Compound	Symmetry	System	Method	Median optical transition energy [eV]	E(ε) − E(0) [meV atom⁻¹]	⟨σ_∥⟩ (tension positive) [GPa]
C5N4	R3c	+3% biaxial strain in the (11-20) plane, other dimensions held	rev-vdW-DF2	7.927	1.169	0.643